First-principles data

According to DFT (r2SCAN), Ti$_5$Li$_4$O$_{12}$ (1 0 0) (space group C2/c) has an E$_{surf}$ of 0.9 J/m². According to DFT (r2SCAN), Al$_9$Ir$_3$La$_2$ (1 0 0) (space group Cmcm) has an E$_{surf}$ of 1.6 J/m².